Simulation summary

At the RPA@r2SCAN level, trigonal SrMgPt2Si2 in No. 164 shows a formation energy of -0.80 eV per atom.
At the EV93 level, BaF2 in P63/mmc shows a median of the optical transition energies of 12.74 eV.
At the evGW0@r2SCAN level, Ag4C4N4Te3S in Pm (+4.5% biaxial strain in the (001) plane, other dimensions held) shows a calculated band gap of 3.09 eV.
At the r2SCAN-L level, orthorhombic HfRuGe in No. 62 (remark: doubtful: it includes the strain energy of another functional's geometry) shows a formation energy of -0.67 eV per atom.